DFT results

ZrPtSSe3 in Pm, neutral antisite sulfur on the platinum sublattice (S_Pt), periodic cell with 24 atoms / HSE06+D3(BJ) / calculated largest Eg near the Fermi energy 0.910 eV / calculated highest occupied to lowest unoccupied eigenvalue gap 0.910 eV
RbKMgH4 in I4mm, neutral magnesium monovacancy (V_Mg), 63-atom cell, chemical potentials of the pure elements / HSE06 (remark: doubtful: it includes the strain energy of another functional's geometry) / ΔEf 6.79 eV
In3Ga5P2Sb6 in Pmm2, selenium-on-phosphorus substitution (Se_P) (next to 2 Ga and 2 In), substitution level 1/4 / LDA (remark: doubtful: it includes the strain energy of another functional's geometry) / substitution energy E_sub -0.21 eV
Mg2SnSiAs4 in I-4 / GGA-PBEsol (remark: doubtful) / low-frequency dielectric constant 13.5
tin disulfide in I4_1/amd, lutetium-on-tin substitution (Lu_Sn), substitution level 1/8 / GGA-PBEsol / unit-cell parameter a 7.324 angstrom / unit cell dimension c 10.42 angstrom / ⟨dNN⟩ (dopant site, 6-fold coordination) 2.665 angstrom / change in cell volume per atom 0.950 %
Ir3Zn (11-20) surface in P-6m2, 4.1-Å-thick slab / GGA-PBEsol / DOS near EF (about ±0.2 eV) 1.454 states/eV per atom
Ga3AlP2As2 in Pm, silicon-on-gallium substitution (Si_Ga) (site 3 of 3), doped with 8.33% silicon / r²SCAN / unit-cell parameter a 5.519 angstrom / lattice parameter b 3.964 angstrom / unit cell dimension c 7.839 angstrom / ⟨dNN⟩ (dopant site, 4-fold coordination) 2.322 angstrom / change in cell volume per atom -0.344 %
Y3RhGa3Sn2, slab model of the (10-10) surface, thickness t ≈ 12 Å (ordered-cell indices) / r²SCAN / calculated band gap Eg 0.00 eV
BaSc4Ga5 in P4/mmm / GGA-PBEsol / V/N 20.3 Å^3/atom
In3Ga2Al3As8 in Cm, boron-on-aluminum substitution (B_Al) (site 1 of 3), substitution level 1/9 / r²SCAN / substitution energy E_sub 2.10 eV
WMo9Ge6 in C2, lead-on-molybdenum substitution (Pb_Mo) (6-fold site), substitution level 1/18 / HSE06 / substitution energy E_sub 4.66 eV
Sr2Au2Sb in Immm / HSE06 / DOS near EF (about ±0.2 eV) 0.382 states/eV per atom
CrPt2Ni in I-4m2, Ag substituting for Ni, 1 in 8 / AM05 / DOS near EF (about ±0.4 eV) 1.199 states/eV per atom / total magnetization of the cell 0.003 μ_B / largest local magnetic moment (spin contribution) 2.393 μ_B
La2PtGa (1 0 0) surface in P2_1/m, 17.1-Å-thick slab / HSE06 / calculated band gap Eg 0.00 eV
CoAg2Cu in Pmm2 / r²SCAN (remark: doubtful: the run may have ended in a false, metastable or unconverged electronic or spin state) / formation enthalpy 0.32 eV atom⁻¹
MgHg2Te3 in Imm2, (010) surface, 13.8 Å film / GGA-PBEsol / surface formation energy 0.17 J/m²
delta-chromium, lead at a substitutional site (Pb_Cr) (14-fold site), substitution level 1/32 / HSE06 / DOS near EF (about ±0.4 eV) 0.474 states/eV per atom
U2Ni2Sn (1 0 0) surface in P4/mbm, 10.0-Å-thick slab / LDA / DOS near EF (about ±0.2 eV) 1.973 states/eV per atom / degree of spin polarisation around EF 38.03 % / largest local magnetic moment (spin contribution) 1.073 μ_B
Zn3Al2Sn3N8 in Pm, neutral nitrogen monovacancy (V_N) (site 3 of 8), 32-atom cell, chemical potentials of the pure elements / LDA (remark: doubtful: it includes the strain energy of another functional's geometry) / ΔEf 2.88 eV
Ag2PdO2 (0 1 0) surface in Immm, 9.0-Å-thick slab / SevenNet-0 (machine-learned potential) / surface formation energy 0.53 J/m²
ScHf2Si2 in P4/mbm, (100) surface, 10.5 Å film / HSE06 / WF 3.65 eV
Pt5In, slab model of the (010) surface, around 8 Å thick, {110} surface in the parent cubic setting, substitutional Au on the outermost Pt sites / HSE06 / WF 4.92 eV
Hf8TeSeS2 in Imm2 / PET-OMat-S (machine-learned potential) / aggregate shear-wave velocity VS 2.452 km/s / elastic-constant Debye temperature TD 294.6 K
Cu2HgSiSeTe3 in Cm / r²SCAN / calculated direct band gap 0.242 eV
La2ZnN2 in I4/mmm, aluminum-on-zinc substitution (Al_Zn), substitution level 1/5 / HSE06 / DOS near EF (about ±0.4 eV) 0.195 states/eV per atom
YAgAl (10-10) surface in P-62m, 12.4-Å-thick slab / r2SCAN+SOC / WF 3.17 eV
ZrWC2 in P3, vanadium-on-zirconium substitution (6-fold site), substitution level 1/9 / GGA-PBEsol / substitution energy E_sub 0.65 eV
Fe3Ir8 (1 0 0) surface in C2/m, 8.1-Å-thick slab / PET-OMat-S (machine-learned potential) / surface formation energy 2.95 J/m²
Co3Pt5 in Cmmm, neutral platinum monovacancy (V_Pt) (site 2 of 3), Co-rich limit, 32-atom supercell / GGA-PBEsol / ΔEf 1.90 eV
MgNiIn5 in P4/mmm, calcium-on-magnesium substitution (Ca_Mg), substitution level 1/4 / WC / DOS near EF (about ±0.4 eV) 0.436 states/eV per atom
TiMoSeTe3 in P3m1, neutral titanium monovacancy (V_Ti) (site 2 of 2), periodic cell with 36 atoms / r2SCAN+rVV10 / DOS near EF (about ±0.4 eV) 0.399 states/eV per atom
Sr2Ag6Sn, slab model of the (10-10) surface, thickness t ≈ 10 Å (ordered-cell indices) / r²SCAN / calculated band gap Eg 0.00 eV